Crystal; Space group; Method; Remark; top zone-centre optical mode [cm-1]
AgCuTi₄; P4/mmm, no. 123; hybrid DFT (HSE06); without LO-TO splitting; 311
TlCsSe; C2/m, no. 12; DFT (PBEsol); without LO-TO splitting; 125